Computed values

compound	space group	system	theory	remark	result
OH-terminated α-cristobalite SiO₂(101) with 4.9 single Si-OH groups per nm²	-	band of the antisymmetric Ru-C stretch of CH bonded to two C and Ru (mixed with the skeletal bend at CH bonded to two C and Ru; one mode per cell) at the reacting site before the step O-Ru(C5H5)* + H2O + H2O → O-Ru(OH)* + CpH + H2O (earlier: RuCp2 binds at O-H and loses Cp as CpH), supercell cross-section 1.6 nm²	rev-vdW-DF2	-	mean length of the stretching bonds 2.096 Å
clean alpha-Al₂O₃ (11̄02)	-	ordered monolayer of C6H6O (R-OH → RO* + H*, R = phenyl, H* on a surface anion)	rev-vdW-DF2	not checked against measurements; a small difference, which magnifies errors	reaction energy per added molecule (on going from 2.74 to 4.11 per nm², negative if favourable) -2.0 eV
Si₂H₆* → SiH₃SiH₂* + H* step on Co/Si-terminated CoSi(100) carrying 3.2 preadsorbed N,N'-dimethylacetamidinate (Me-amd) ligands per nm²	-	1.56 nm² cell, Me-amd: N,N'-dimethylacetamidinate	harmonic transition-state theory on optB88-vdW//rev-vdW-DF2	the same calculation in rev-vdW-DF2 missed its lab check on clean surfaces' barriers; the layer has a lower arrangement that the search missed	log10 of the reaction probability per collision from the gas (300 °C, if the layer doesn't block it) 0.0
indium gallium oxide (amorphous, 1 In per 1 Ga)	-	O atom (neighbours In at 2.04 Å (which has 5 O), In at 2.07 Å (5 O), In at 2.10 Å (5 O); 2.58 Å from the defect) at an O vacancy (charge +2; the missing O was bonded to 3 In and 1 Ga; nearest metals In at 2.4 Å, In at 2.5 Å, Ga at 2.7 Å, In at 2.7 Å and Ga at 3.2 Å)	LAK with a full core hole on r2SCAN geometries	such values missed their lab check; a learned potential made the glass; the structure isn't a minimum in HSE06	shift of the onset of the O K-edge absorption (relative to the same atom without the defect) -0.51 eV; shift of the centroid of the O K-edge absorption (relative to the same atom without the defect) -0.17 eV
amorphous Ga2O3	-	one N2 molecule, at one cell's bottleneck, centred 1.81 Å from the nearest atom of the undisturbed glass, closest contact N to O 2.26 Å, at the transition state	r2SCAN+rVV10	a learned potential made the glass; bonds of the glass change; for the intact gas, which may also react with the glass; the barrier is only a lower bound for its path	harmonic wavenumber of the guest with the glass held still (highest mode) 2400 cm-1; harmonic wavenumber of the guest with the glass held still (2nd highest mode) 420 cm-1; harmonic wavenumber of the guest with the glass held still (3rd highest mode) 350 cm-1; harmonic wavenumber of the guest with the glass held still (4th highest mode) 220 cm-1; harmonic wavenumber of the guest with the glass held still (5th highest mode) 180 cm-1
gaseous GaCl3(CO)	-	name: carbonyltrichlorogallium	binary-encounter-Bethe (BEB) theory on G0W0 levels//ωB97X-D3(BJ)	this method missed its lab check	peak total electron-impact ionization cross section 15.1 Å²
m-hafnia	-	(Cuᵢ–C_O) defect complex, charge 0, spin 1/2, on the O site with 4 Hf at a mean 2.20 Å, about C1 symmetry, nucleus: O with 3 Hf at 2.04 to 2.14 Å, 2.65 Å from the atom with the most spin	hybrid DFT (HSE06)	-	isotropic ¹⁷O hyperfine coupling a -9.73 MHz; axial ¹⁷O hyperfine coupling b (A∥ = a + 2b) -5.19 MHz; quadrupole coupling eQVzz/h of ¹⁷O 0.90 MHz; field-gradient asymmetry η 0.37; net spin on the atom (in its Voronoi cell) 0.032 electrons; net s spin on the atom (in its PAW sphere) 0.001 electrons
vacancy on the C site near the SiO₂-on-4H-SiC(11̄00) interface	-	0.2 Å into 4H-SiC from interface 1, site bonded to 1 O + 3 Si	hybrid DFT (HSE06)	one site in one model; the defect moves or rebonds away from this site; its rebonding leaves an atom further out short of a bond; this method missed its lab check	effective correlation energy U (charge +1) 1.76 eV; effective correlation energy U (charge 0) 2.32 eV
short-circuited IrO₂(100)/Hf₀.₅Zr₀.₅O₂(001)/IrO₂(100) capacitor with a polar Pca2_1 film and O-terminated electrodes	-	8 cation planes thick, ordered alloy, rutile IrO2 strained to fit the film, abrupt single-domain model, polarization counted from cubic fluorite, with 1/2 O removed and 1/2 F added for each outermost cation at its top interface	PBEsol with a finer k-mesh on r2SCAN+rVV10 geometries	not checked against measurements; an electrode reconstructed	energy difference between the polarities (polarized up minus down) 0.28 J/m²
surface step Hf(N(CH₃)₂)3(NH₃)* → Hf(N(CH₃)₂)3* + NH₃*, HfN(100), Hf/N termination	-	-	harmonic transition-state theory on r2SCAN+rVV10//rev-vdW-DF2	the same calculation in rev-vdW-DF2 missed its lab check on barriers; the barrier may be too low, as DFT didn't follow the whole path	log10 of the forward rate constant in s⁻¹ (200 °C) 2.4; log10 of the forward rate constant in s⁻¹ (300 °C) 4.2; log10 of the forward rate constant in s⁻¹ (400 °C) 5.5; log10 of the backward rate constant in s⁻¹ (300 °C, per site at unit coverages) -2.5
magnesium at the Σ17 (530) symmetric grain boundary with tilt axis [001] in body-centred cubic molybdenum	-	taking the place of molybdenum atoms, 1.15 solute atoms per square nanometre	LAK + Landauer transport	the same calculation in r2SCAN missed its lab check on pure metals' clean boundaries; may not be converged	specific resistance added to the clean boundary's 0.065 fΩ m²; specific resistance 1.00 fΩ m²; mean electron reflection probability 53.6 %; Landauer conductance per area 0.5355 ×10¹⁵ S/m²
a shorted capacitor of wurtzite Al0.67Sc0.33N (0001) on Ti-ended TiN(111) and under W(110)	-	8 cation planes thick, ordered alloy with zigzag chains of the rarer cation, rock-salt TiN and bcc W strained to fit the film, abrupt single-domain model, polarized toward the top interface	TASK on r2SCAN+rVV10 geometries	not checked against measurements; the bottom electrode is strained by up to 5.6%	out-of-plane electric field in the film (negative if it opposes the polarization) 5.3 MV/cm
O vacancy close to the o-Hf₀.₅Zr₀.₅O₂(100)/a-Al₂O₃ heterointerface	-	3.9 Å into the amorphous Al2O3 from interface 2, at a site bonded to 3 Al, Fermi level at the VBM of orthorhombic Hf0.5Zr0.5O2, against O2 molecules	HISS	one site in one model; a nearby site is lower; a lower state of another sort isn't counted; includes a wider rearrangement of the stack; not converged with the cell's size; a lower structure may be missing; not checked against measurements	formation energy (charge +2) -3.20 eV
added Zr atom in a-Ru₈₀P₂₀	-	initial guess: largest voids, structure relaxed, mean across sites	RPBE on r2SCAN geometries	the same calculation in r2SCAN missed its lab check; a learned potential made the glass; other atoms move most in some hops; single hops understate the barrier to diffusion	barrier of the easiest single hop 2.03 eV
W(cyclo-CCHCHCHCHCH)* → W* + cyclo-CCHCHCHCHCH* on W(110)	-	-	harmonic transition-state theory on RPBE//rev-vdW-DF2	-	log10 of the backward rate constant in s⁻¹ (300 °C, per site at unit coverages) 8.9
non-crystalline Al₂SiO₅	-	one Kr atom, most stable site in a single supercell, center 2.47 Å from the nearest unperturbed host atom, shortest guest–host distance d(Kr–O) = 2.85 Å	r2SCAN+rVV10	not checked against measurements; a learned potential made the glass; bonds of the glass change; counted from a lower form of the glass	solution energy (from the free gas, negative if bound) 1.01 eV; zero-point correction to the solution energy 0.02 eV
Ru impurity at the fcc Cu Σ9 (114)[11̄0] symmetric tilt GB	-	taking the place of copper atoms, 3.69 solute atoms per square nanometre	LAK + Landauer transport	the same calculation in r2SCAN missed its lab check on pure metals' clean boundaries; a lower structure may exist; may not be converged	specific resistance added to the clean boundary's 0.271 fΩ m²; specific resistance 0.394 fΩ m²; mean electron reflection probability 30.8 %; Landauer conductance per area 0.7824 ×10¹⁵ S/m²
gaseous BBr3(NCMe)	-	name: (acetonitrile)tribromoboron	binary-encounter-Bethe (BEB) theory on Hartree-Fock orbitals with an ωB97M-V threshold	this method missed its lab check	peak total electron-impact ionization cross section 20.0 Å²
indium zinc oxide (amorphous, 1 In per 3 Zn)	-	nearest metal to an H on metal at an O vacancy holding one H (charge +1)	LAK ΔSCF on r2SCAN geometries	not checked against measurements; a learned potential made the glass; without the cell's charged background, about 0.2 eV higher per unit of positive charge; some sites aren't minima in HSE06; some sites include a lasting rearrangement of the glass	core-level Zn 2p binding-energy shift (relative to its element's mean in the defect-free film, mean over 20 sites where that is Zn) 0.35 eV; core-level Zn 2p binding-energy shift (relative to its element's mean in the defect-free film, lowest of 20 sites where that is Zn) 0.02 eV; core-level Zn 2p binding-energy shift (relative to its element's mean in the defect-free film, highest of 20 sites where that is Zn) 1.06 eV
a Ge dangling bond (backed by two Si and one Ge) with added OH near the interface of SiO2 on relaxed Si0.25Ge0.75(001)	-	1.4 Å into the Si0.25Ge0.75 from interface 1	HISS	one site in one model; the site was built around H, so may be tight; a lower structure may be missing; its depth differs with its charge; not checked against measurements	binding energy (positive if bound) relative to a free OH radical (charge 0 before and after) 3.57 eV; binding energy (positive if bound) relative to a free OH radical (Fermi level at the VBM of Si0.25Ge0.75) 3.52 eV; binding energy (positive if bound) relative to a free OH radical (Fermi level at mid-gap of Si0.25Ge0.75) 3.57 eV; binding energy (positive if bound) relative to a free OH radical (Fermi level at the CBM of Si0.25Ge0.75) 3.24 eV
CHOH adsorbed on Ru(0001) precovered with 9.8 O per nm²	-	1.02 nm² cell	r2SCAN+rVV10//rev-vdW-DF2	the same calculation in rev-vdW-DF2 missed its lab check on clean surfaces; an adsorbed state may be short-lived	change in adsorption energy from the clean surface (positive if weaker) 0.22 eV
tetragonal tungsten disilicide	I4/mmm, no. 139	Si_W-V_W pair	DFT (r2SCAN)	not checked against measurements; may not be converged with the cell's size	binding energy (positive if they attract) (W vacancy and Si on W's site) 0.44 eV
unsupported 6-cation-layer ZrO₂ (1̄11) slab cleaved from the monoclinic P21/c phase	-	1 Si_Zr in a bare 2×1 cell of 89 Å², dopants in the first subsurface cation layer	r2SCAN+rVV10	not checked against measurements	mean effective coordination number of Si 4.0; mean bond length of Si 1.658 Å; mean Bader charge of Si 3.19 e; mean change in the bond vectors far from the dopants 0.01 Å
bilayer of GaSe-type GaInS2 (S-Ga-In-S from the bottom) on GaSe-type GaInS2 (S-In-Ga-S from the bottom) sliding from AbbA BaaB to AbbA CbbC stacking	-	stacking sequence read from the bottom up, capital letters denote anions	r2SCAN+rVV10	not checked against measurements	lattice constant (fixed at the lone layer's) 3.709 Å; magnitude of the electrostatic potential step across a lone GaSe-type GaInS2 layer on this lattice 0.405 V; interlayer binding energy (in AbbA BaaB stacking) 15.10 meV/Å²; sliding barrier (out of AbbA BaaB stacking) 17.26 meV per unit cell; sliding barrier per area (out of AbbA BaaB stacking) 1.448 meV/Å²; sliding barrier (out of AbbA CbbC stacking) 15.75 meV per unit cell